Calculated properties

orthorhombic NiAlMo$_{2}$ in Cmmm, #65 was studied in PBEsol+SOC, where its maximum site-projected spin moment equals 0.140 Bohr magnetons and its max. abs. orbital moment on a single atom equals 0.006 Bohr magnetons.